Calculated properties

Ta, (110) film, about 14 Å thick, with Mo for the outermost Ta; LDA; density of states within about 0.2 eV of the Fermi level: 1.164 states/eV per atom
Ni3Sn2Bi2 (C2/m), (110) surface, 7.7 Å film; LDA; density of states within about 0.2 eV of the Fermi level: 0.497 states/eV per atom
cubic AuIn2 (Fm-3m), (111) surface, 7.7 Å thick film; PBE; density of states within about 0.2 eV of the Fermi level: 0.479 states/eV per atom
B2 nickel monoaluminide, (110) surface, 12.3 Å thick film; PBE; density of states within about 0.2 eV of the Fermi level: 0.495 states/eV per atom
orthorhombic NbMo (Cmmm), (010) surface, 13.8 Å thick film; optB88-vdW; density of states within about 0.2 eV of the Fermi level: 0.809 states/eV per atom
rhombohedral Ti3NbCN3 (R3m); revPBE; density of states within about 0.2 eV of the Fermi level: 0.376 states/eV per atom
rhombohedral Ge2WCrTe6 (R3), 2D sheet, thickness 1 layer; LDA; density of states within about 0.2 eV of the Fermi level: 0.841 states/eV per atom; spin polarisation near the Fermi level: 0.28 %; largest spin moment on one atom: 2.920 μB
tetragonal Li4RhH4 (I4/m), (001) surface, 8.1 Å thick film; r2SCAN; density of states within about 0.2 eV of the Fermi level: 0.164 states/eV per atom
tetragonal SnBi (I-4m2), (100) surface, 15.5 Å thick film; r2SCAN; density of states within about 0.2 eV of the Fermi level: 0.491 states/eV per atom
WGeSi (I4mm); PBEsol; density of states within about 0.2 eV of the Fermi level: 0.160 states/eV per atom; mean Fermi velocity: 4.957 10⁵ m/s; shear modulus (Hill average): 168.1 GPa; Young's modulus (Hill average): 399.4 GPa; elastic constant C11: 388.2 GPa; elastic constant C12: 137.1 GPa
hexagonal ordered Hf0.5Zr0.5N (P-6m2); WC; density of states within about 0.2 eV of the Fermi level: 0.281 states/eV per atom
hexagonal TiCoSi (P-62m), (10-10) surface, 20.6 Å thick film; PBEsol; density of states within about 0.2 eV of the Fermi level: 0.861 states/eV per atom
C40 tantalum disilicide (P6422), (0001) surface, 6.6 Å thick film; r2SCAN; density of states within about 0.2 eV of the Fermi level: 0.808 states/eV per atom
monoclinic HfMoS4 (Pm), 2D sheet, thickness of 2 layers; PBE+D3(BJ); density of states within about 0.2 eV of the Fermi level: 0.513 states/eV per atom
tetragonal MgCu (P4mm), (110) surface, 6.6 Å thick film; PBEsol (remark: doubtful); density of states within about 0.2 eV of the Fermi level: 0.456 states/eV per atom
tetragonal KFe2As2 (I4/mmm); PBEsol; density of states within about 0.2 eV of the Fermi level: 0.867 states/eV per atom; spin polarisation near the Fermi level: -66.77 %; largest spin moment on one atom: 0.977 μB
1T-Nb2CS2, 2D sheet, thickness of 2 layers; PBE+rVV10L; density of states within about 0.2 eV of the Fermi level: 0.281 states/eV per atom
orthorhombic titanium monosilicide (Cmmm), (100) surface, 7.3 Å thick film; PBE; density of states within about 0.2 eV of the Fermi level: 0.724 states/eV per atom
PdNi, (110) film, about 9 Å thick ({100} on the underlying cubic axes); WC; density of states within about 0.2 eV of the Fermi level: 1.650 states/eV per atom; spin polarisation near the Fermi level: -69.56 %; largest spin moment on one atom: 0.857 μB
L10 PdZn; LDA; density of states within about 0.2 eV of the Fermi level: 0.225 states/eV per atom; mean Fermi velocity: 10.50 10⁵ m/s
hexagonal NiCu (P-6m2), (11-20) surface, 7.4 Å thick film; PBEsol (remark: doubtful); density of states within about 0.2 eV of the Fermi level: 0.954 states/eV per atom; spin polarisation near the Fermi level: -55.86 %
petříčekite (copper diselenide), (110) surface, 7.9 Å thick film; PBE+D3(BJ); density of states within about 0.2 eV of the Fermi level: 0.491 states/eV per atom
tetragonal Nb2WCrN2 (P4mm), (110) surface, 6.5 Å thick film; optB88-vdW (remark: doubtful); density of states within about 0.2 eV of the Fermi level: 0.593 states/eV per atom
SnPbGe2 (R3m), (11-20) surface, 8.9 Å film; LDA (remark: doubtful); density of states within about 0.2 eV of the Fermi level: 0.123 states/eV per atom